Calculated properties

ordered MnGa0.6Al0.4 [C2/m, monoclinic], ferromagnetic order by DFT-r2SCAN → calculated energy gap 0.00 eV